{"compound": "monoclinic Sr4Ni3C5", "space_group": "C2/m", "method": "the learned potential PET-OMATPES, at its own relaxed structure and not DFT's", "volume after relaxation with a machine learning potential [Å3/atom]": 17.70, "MLFF-predicted E_form after MLFF relaxation [eV atom⁻¹]": -0.179, "ML-potential decomposition energy (negative if stable, all structures relaxed with the same potential) [meV atom⁻¹]": -29}